Simulation summary

When MoTl$_2$SiF$_6$ (Fm-3m) is calculated with r2SCAN+U, the ρ$_{calc}$ is 5.89 g/cm3 and the formation energy with respect to competing phases is 371 meV/atom.

We ran r2SCAN meta-GGA on Mn$_3$OC$_2$N$_4$ (R-3m) and found that its theoretical energy band gap is 1.84 eV.

When CsFrSe$_2$ (Imm2) is calculated with r2SCAN meta-GGA, the magnetization M is 0.00 μ_B/atom.

We ran a learned potential, at 300 K with vibrations, on a structure that the potential relaxed and DFT didn't on NbTi$_2$Mg$_2$N$_5$ (I4$_1$/a) and found that its vibrationally corrected equilibrium volume at 300 K (machine learning interatomic potential) is 9.94 Å³ per atom.

When LaSiP3 (P21) is calculated with HSE06 hybrid DFT, the theoretical energy band gap is 1.13 eV.

We ran DFT (PBE) on Ta$_2$HfNiO$_8$ (Cmm2) and found that its V/N is 11.9 Å³ per atom.

We ran DD-r2SCANH with spin-orbit coupling on Cs2KYF6 (Fm-3m) and found that its theoretical energy band gap is 12.19 eV.

We ran r2SCAN meta-GGA on RhPtAl2 (P21) and found that its ρ$_{calc}$ is 10.34 g/cm3, its formation energy with respect to competing phases is 96 meV/atom, its cohesive energy E$_c$ is 5.62 eV/atom and its density of states at the Fermi energy is 0.46 per eV per atom.

When Al$_3$InTe$_6$ (Cm) is calculated with r2SCAN meta-GGA, the ρ$_{calc}$ is 4.15 g/cm3 and the cohesive energy E$_c$ is 3.19 eV/atom.

We ran DFT (PBE) on MoIr3 (P63/mmc) and found that its magnetization M is 0.00 μ_B/atom.

When SnNi$_4$Mn$_4$As$_3$ (I-42m) is calculated with r2SCAN meta-GGA, the V/N is 15.2 Å³ per atom.

When W$_2$NaO$_6$ (P4/m) is calculated with r2SCAN+U (remark: the magnetic order is undecided), the magnetization M is 0.04 μ_B/atom.

We ran DFT (PBE) on NbRbS$_2$ (P6$_3$/mmc) and found that its magnetization M is 0.00 μ_B/atom.

We ran r2SCAN meta-GGA on KCdP7 (R3) and found that its magnetization M is 0.00 μ_B/atom.

When Rb2FeIO6 (Fm-3m) is calculated with r2SCAN+rVV10, the V/N is 12.6 Å³ per atom.

We ran r2SCAN meta-GGA on PtLu$_2$BaO$_5$ (P4/mbm) and found that its heat of formation is -2.91 eV/atom.